compound; space group; case; method; remark; result
MgCoFe2B; P4/mmm; -; PET-OMat-S (machine-learned potential); doubtful: the cell is unstable against strain in DFT; "C44 56.47 GPa; Poisson's ratio from the Hill-averaged bulk and shear moduli 0.271; longitudinal wave speed cL in a polycrystal 6.282 km s⁻¹; vt (polycrystal) 3.522 km s⁻¹; Debye temperature from elastic constants 514.0 K"
NiTi; P31m; +2% uniaxial deformation along [0001], cell otherwise fixed; PBEsol; -; "mean NN distance 2.461 Å; shortest Ni–X distance (X in the first shell) 2.406 Å; largest Ni–ligand distance in the first coordination shell 2.986 Å"
Au4Pb; I4/m; -; AM05; -; density of states within about 0.2 eV of the Fermi energy 0.317 states/eV per atom
C30H20OS; P-1; -; rVV10; -; "unit-cell parameter a 8.561 Å; b-axis lattice constant 11.34 Å; lattice parameter c 11.37 Å; ρ 1.364 g cm⁻³; mean NN distance 1.166 Å"